GaAl2P2As (P3m1), (11-20) surface, 7.8 Å film by DFT (PBEsol) => mean nearest-neighbour (NN) spacing 2.354 Å, distance between the top and bottom atomic planes of the slab 6.587 Å, separation of the closest pair of atoms 2.328 Å